[r2SCAN + transition-state theory with r2SCAN vibrations] Al2Sc (Fd-3m, No. 227), complex of one Al atom on an Sc site and one Sc vacancy (remark: this method missed its lab check on diffusion in compounds): log10 of the defect diffusion coefficient in cm²/s at 300 °C = -13.7